crystal; symmetry; system; method; remark; result
(11-20) potassium bismuth disulfide surface; P-3m1; 8.1 Å film; HSE; -; EA 2.30 eV
Rb2CaZnF6; Fm-3m; O substituting for F, 1 in 24; DFT-LDA; doubtful: it includes the strain energy of another functional's geometry; substitution energy 4.30 eV